First-principles data

In2C3 in C2/m
functional: r2SCAN
volumetric mass density: 5.508 g/cc
average distance from each atom to its closest neighbor: 1.685 Å
a: 6.165 Å
b lattice parameter: 5.359 Å
c-axis length: 5.594 Å
cell angle beta (conventional cell): 119.9 °

ZnIn2SnN4 in I-4
functional: r2SCAN
volumetric mass density: 6.718 g/cc
average distance from each atom to its closest neighbor: 2.086 Å
a: 4.886 Å
c-axis length: 9.728 Å
mean distance between the indium site and the 4 closest atoms: 2.161 Å

TiHfGe in P4/nmm
functional: r2SCAN
volumetric mass density: 9.057 g/cc
average distance from each atom to its closest neighbor: 2.655 Å
a: 3.882 Å
c-axis length: 7.276 Å
mean distance between the hafnium site and the 8 closest atoms: 2.799 Å

AgAl7 in Cmmm
functional: r2SCAN
volumetric mass density: 3.803 g/cc
average distance from each atom to its closest neighbor: 2.796 Å
a: 5.617 Å
b lattice parameter: 8.194 Å
c-axis length: 5.630 Å
mean distance between the silver site and the 12 closest atoms: 2.845 Å

Cs2KInI4 in P2/m
functional: r2SCAN
volumetric mass density: 3.783 g/cc
average distance from each atom to its closest neighbor: 3.638 Å
a: 9.064 Å
b lattice parameter: 5.223 Å
c-axis length: 9.109 Å
cell angle beta (conventional cell): 109.3 °

sodium gallate in R-3m
functional: PBEsol
volumetric mass density: 4.189 g/cc
average distance from each atom to its closest neighbor: 2.042 Å
a: 3.027 Å
average nearest-neighbor distance around Na (CN = 2): 2.096 Å
lab value: NaGaO2 (β-NaFeO2 type, Pna21): density 3.91 g/cm³

CaCuSi2 in P63/mmc
functional: r2SCAN
volumetric mass density: 3.623 g/cc
average distance from each atom to its closest neighbor: 2.538 Å
a: 3.900 Å
c-axis length: 11.12 Å
mean distance between the copper site and the 6 closest atoms: 2.375 Å

CGeSi3 in R3m
functional: r2SCAN
volumetric mass density: 3.402 g/cc
average distance from each atom to its closest neighbor: 2.120 Å
a: 3.574 Å
c-axis length: 44.72 Å
mean distance between the carbon site and the 4 closest atoms: 2.091 Å

MnCdZnO3 in P-3m1
functional: r2SCAN
remark: not the ground state
volumetric mass density: 6.949 g/cc
average distance from each atom to its closest neighbor: 2.207 Å
a: 3.155 Å
c-axis length: 15.56 Å
mean distance between the manganese site and the 6 closest atoms: 2.208 Å

cerium oxytelluride in P-3m1
functional: PBEsol
volumetric mass density: 7.233 g/cc
average distance from each atom to its closest neighbor: 2.495 Å
a: 3.983 Å
c-axis length: 7.348 Å
mean distance between the tellurium site and the 6 closest atoms: 3.207 Å

Ba2P in Fm-3m
functional: r2SCAN
volumetric mass density: 4.474 g/cc
average distance from each atom to its closest neighbor: 3.327 Å
a: 7.684 Å
mean distance between the phosphorus site and the 8 closest atoms: 3.327 Å

LuBiO3 in R-3
functional: r2SCAN
volumetric mass density: 9.643 g/cc
average distance from each atom to its closest neighbor: 2.202 Å
a: 5.924 Å
mean distance between the lutetium site and the 6 closest atoms: 2.245 Å

Sn2GeC5 in P3m1
functional: r2SCAN
volumetric mass density: 6.075 g/cc
average distance from each atom to its closest neighbor: 1.898 Å
a: 3.289 Å
c-axis length: 10.80 Å
mean distance between the carbon site and the 4 closest atoms: 1.991 Å

InGa3AlP5 in Cm
functional: r2SCAN
volumetric mass density: 3.939 g/cc
average distance from each atom to its closest neighbor: 2.378 Å
a: 20.38 Å
b lattice parameter: 3.916 Å
c-axis length: 5.554 Å
cell angle beta (conventional cell): 105.8 °

SnVTe4 in P-6m2
functional: r2SCAN+rVV10
volumetric mass density: 6.522 g/cc
average distance from each atom to its closest neighbor: 2.880 Å
a: 3.687 Å
c-axis length: 14.71 Å
mean distance between the tin site and the 6 closest atoms: 3.030 Å

Hg2ZnSe2Te in I-4m2
functional: r2SCAN
volumetric mass density: 7.199 g/cc
average distance from each atom to its closest neighbor: 2.614 Å
a: 4.329 Å
c-axis length: 18.52 Å
mean distance between the mercury site and the 4 closest atoms: 2.744 Å

Cs3RbCu2AsP in Pm
functional: r2SCAN
volumetric mass density: 4.495 g/cc
average distance from each atom to its closest neighbor: 2.908 Å
a: 6.368 Å
b lattice parameter: 6.311 Å
c-axis length: 7.065 Å
cell angle beta (conventional cell): 111.1 °

galena (lead sulfide) in Fm-3m, under uniaxial strain of +3% in the [110] direction
functional: r2SCAN+rVV10
volumetric mass density: 7.501 g/cc
average distance from each atom to its closest neighbor: 2.966 Å
shortest S nearest-neighbour distance: 2.966 Å
longest center-to-vertex distance in the S coordination polyhedron: 2.990 Å
strain averaged over the two transverse directions: -0.963 %
lab value: unstrained PbS (Fm-3m): density 7.57 g/cm³ (295.55 K, synthetic)

Cd5ZnTe3SSe2 in Cm
functional: HSE06
volumetric mass density: 5.473 g/cc
average distance from each atom to its closest neighbor: 2.613 Å
a: 22.88 Å
b lattice parameter: 4.419 Å
c-axis length: 7.202 Å
cell angle beta (conventional cell): 90.33 °

TaMoAu2 in Cmmm
functional: r2SCAN
volumetric mass density: 16.67 g/cc
average distance from each atom to its closest neighbor: 2.782 Å
a: 5.564 Å
b lattice parameter: 8.594 Å
c-axis length: 2.795 Å
mean distance between the gold site and the 12 closest atoms: 2.874 Å

Sr4CdAg3In4 in Pm
functional: r2SCAN
volumetric mass density: 6.153 g/cc
average distance from each atom to its closest neighbor: 3.050 Å
a: 7.994 Å
b lattice parameter: 4.975 Å
c-axis length: 8.454 Å
cell angle beta (conventional cell): 90.70 °

Sc2AsPO6 in R3m
functional: r2SCAN
volumetric mass density: 3.371 g/cc
average distance from each atom to its closest neighbor: 1.785 Å
a: 5.704 Å
c-axis length: 15.31 Å
average nearest-neighbor distance around As (CN = 3): 1.799 Å
average nearest-neighbor distance around P (CN = 3): 1.652 Å

In4AlN5 in I-4m2
functional: r2SCAN
volumetric mass density: 6.405 g/cc
average distance from each atom to its closest neighbor: 2.090 Å
a: 3.435 Å
c-axis length: 24.45 Å
mean distance between the nitrogen site and the 4 closest atoms: 2.112 Å

Ag8BC3 in Pm-3m
functional: r2SCAN
volumetric mass density: 8.622 g/cc
average distance from each atom to its closest neighbor: 2.412 Å
a: 5.596 Å
average nearest-neighbor distance around B (CN = 8): 2.407 Å
average nearest-neighbor distance around C (CN = 8): 2.428 Å

Ti3Ru3C2N4 in P3m1
functional: r2SCAN
volumetric mass density: 7.249 g/cc
average distance from each atom to its closest neighbor: 2.046 Å
a: 3.086 Å
c-axis length: 14.63 Å
mean distance between the ruthenium site and the 6 closest atoms: 2.198 Å

Cs2AgGaCl6 in Fm-3m
functional: r2SCAN
volumetric mass density: 4.028 g/cc
average distance from each atom to its closest neighbor: 2.678 Å
a: 10.27 Å
mean distance between the silver site and the 6 closest atoms: 2.737 Å

CuPt2NiAl4 in Cmmm
functional: r2SCAN
volumetric mass density: 9.626 g/cc
average distance from each atom to its closest neighbor: 2.549 Å
a: 6.048 Å
b lattice parameter: 11.85 Å
c-axis length: 2.987 Å
mean distance between the copper site and the 14 closest atoms: 2.747 Å

NbVO5 in Ama2
functional: PBEsol
volumetric mass density: 2.621 g/cc
average distance from each atom to its closest neighbor: 1.702 Å
a: 9.461 Å
b lattice parameter: 7.729 Å
c-axis length: 7.757 Å
mean nearest-neighbor distance dNN(V): 1.699 Å

Ag4Au4Se3S in Cm
functional: HSE06
volumetric mass density: 7.744 g/cc
average distance from each atom to its closest neighbor: 2.461 Å
a: 9.339 Å
b lattice parameter: 12.02 Å
c-axis length: 6.505 Å
cell angle beta (conventional cell): 119.1 °

TiPdPtTe3Se3 in R3
functional: r2SCAN+rVV10
volumetric mass density: 7.235 g/cc
average distance from each atom to its closest neighbor: 2.562 Å
a: 6.501 Å
c-axis length: 18.23 Å
average nearest-neighbor distance around Ti (CN = 3): 2.483 Å
average nearest-neighbor distance around Pt (CN = 3): 2.569 Å

VTe2 in P-6m2
functional: r2SCAN+rVV10
volumetric mass density: 6.277 g/cc
average distance from each atom to its closest neighbor: 2.708 Å
a: 3.604 Å
c-axis length: 21.59 Å
mean distance between the vanadium site and the 6 closest atoms: 2.708 Å

V4CN3 in Pmm2
functional: r2SCAN
volumetric mass density: 6.189 g/cc
average distance from each atom to its closest neighbor: 2.061 Å
a: 2.632 Å
b lattice parameter: 5.511 Å
c-axis length: 4.769 Å
mean distance between the vanadium site and the 6 closest atoms: 2.064 Å